First-principles data

Within r2SCAN, Cs2PdO2 [Immm] is found to have an atomic volume of 20.5 Å³ per atom.
Within rMS-RPBEl, YVNi4 [F-43m] (remark: not the ground state) is found to have an atomic volume of 13.8 Å³ per atom.